Task: estimate the rev-vdW-DF2 result for N2H4 adsorbed on Ru(10-15) precovered with 2,3-dimethylbutadiene at 1.2 molecules per nm² (1.69 nm² cell, dmbd: 2,3-dimethylbutadiene).
Answer: sum of net atomic Bader charges over the adsorbate 0.15 e, adsorbate-induced work function change -0.52 eV and highest adsorbate normal-mode frequency (harmonic approximation) 3403 1/cm

Q: What does rev-vdW-DF2 give for Ta(NH3)Cp adsorbed on N-terminated ε-TaN(10-11)?
A: The sum of net atomic Bader charges over the adsorbate is -0.15 e, the work function shift on adsorption at 1 adsorbate per 1.12 nm² is -1.01 eV and the highest adsorbate normal-mode frequency (harmonic approximation) is 3418 1/cm.